Computed values

- CaPt2GaSn [P4/nmm], (100) surface, 8.5 Å film: v2-sregTM work function 3.98 eV
- MgHf4InC2 [P-6m2, no. 187]: HISS density of states within about 0.4 eV of the Fermi level 0.315 states/eV per atom
- (11-20)-oriented ZnAlPS surface [R3m, no. 160], 5.7 Å slab: r²SCAN electron affinity 4.36 eV
- CoNiCu2 [P2/m, no. 10], substitutional Zn on the Cu site (next to 2 Co, 6 Cu and 4 Ni), with 12.5% zinc: GGA-PBEsol density of states within about 0.4 eV of the Fermi level 0.973 states/eV per atom, spin polarisation near the Fermi level -53.30 %, net spin moment of the cell 7.217 μB, largest spin moment on one atom 1.551 μB